Computed values

Compound  Space group  Case  Method  Result
In3Te4  R-3m, rhombohedral  -  PBEsol + SOC  root mean square Fermi speed 0.75 ×10⁶ m/s; coupling weighted logarithmic mean phonon energy 7.3 meV; coupling weighted root mean square phonon energy 9.1 meV; lambda times mean square phonon energy 35 meV²; phonon energy below which half of lambda lies 6.9 meV; highest phonon energy 18 meV
Al2SiO5  Pnnm, orthorhombic  holes  r²SCAN + SOC  Seebeck coefficient at 900 K (doping 1e+18 per cm³) 817 μV/K; Seebeck coefficient at 900 K (doping 1e+19 per cm³) 618 μV/K; Seebeck coefficient at 900 K (doping 1e+20 per cm³) 420 μV/K; Seebeck coefficient at 900 K (doping 1e+21 per cm³) 224 μV/K